Computed values

- gallium nitride, Rh interstitial defect (Rhᵢ), charge +2, spin 1/2, about Cs symmetry, nucleus: Ga with 4 N at 1.82 to 2.07 Å and 1 Rh at 2.29 Å, 2.29 Å from the atom with the most spin: HSE06 (remark: the isotropic part lacks core polarization) gallium-69 contact hyperfine constant -30.7 MHz, Ga-69 dipolar hyperfine constant A_dip (A∥ = A_iso + 2A_dip) 1.51 MHz
- monoclinic gallium oxide, defect pair of a native O interstitial and Hf at the Ga position (Oᵢ–Hf(Ga)), charge 0, spin 1/2, on the Ga site with 6 O at a mean 2.00 Å, about C1 symmetry, nucleus: Ga with 4 O at 1.83 to 1.89 Å, 2.37 Å from the atom with the most spin: HSE06 (remark: this charge is never the stable one; the isotropic part lacks core polarization) gallium-69 contact hyperfine constant -42.4 MHz, Ga-69 dipolar hyperfine constant A_dip (A∥ = A_iso + 2A_dip) -1.17 MHz
- gallium arsenide, vanadium at the Ga position, charge -1, spin 3/2, about C3v symmetry, nucleus: Ga with 4 As at 2.42 to 2.46 Å, 3.93 Å from the atom with the most spin, mean of 3 alike: DD-PBE0 on HSE06 geometries (remark: rough, as it's sensitive to the k-mesh; the isotropic part lacks core polarization) gallium-69 contact hyperfine constant 15.4 MHz, Ga-69 dipolar hyperfine constant A_dip (A∥ = A_iso + 2A_dip) 0.38 MHz
- alpha-alumina (No. 167), defect pair of Ga at the Al position and Ga at the Al position (Ga(Al)–Ga(Al)), charge +1, spin 1/2, about C1 symmetry, nucleus: Ga with 6 O at 1.87 to 2.15 Å, part of the defect, 2.15 Å from the atom with the most spin: r²SCAN on HSE06 geometries (remark: the isotropic part lacks core polarization; in a test radical the isotropic part was over 25% off the all-electron value) gallium-69 contact hyperfine constant -18.8 MHz, Ga-69 dipolar hyperfine constant A_dip (A∥ = A_iso + 2A_dip) 0.40 MHz
- InGaZnO4 (P2/m), N on O's site next to N on O's site, Ga and Zn ordered in rows, charge +1, spin 1/2, on the O site with 2 Ga and 2 Zn at a mean 1.99 Å and the O site with 2 Ga and 2 Zn at a mean 1.99 Å, about C2h symmetry, nucleus: Ga with 5 O at 1.88 to 2.16 Å, 3.55 Å from the atom with the most spin, mean of 4 alike: PBEsol on HSE06 geometries (remark: the isotropic part lacks core polarization) gallium-69 contact hyperfine constant -3.53 MHz, Ga-69 dipolar hyperfine constant A_dip (A∥ = A_iso + 2A_dip) 0.32 MHz
- gallium phosphide, defect pair of a P vacancy and Si at the Ga position (V(P)–Si(Ga)), charge +1, spin 1/2, about Cs symmetry, nucleus: Ga with 4 P at 2.36 to 2.37 Å, 7.66 Å from the atom with the most spin, mean of 2 alike: DD-PBE0 on HSE06 geometries (remark: this charge is never the stable one; the isotropic part lacks core polarization) gallium-69 contact hyperfine constant 35.8 MHz, Ga-69 dipolar hyperfine constant A_dip (A∥ = A_iso + 2A_dip) 2.66 MHz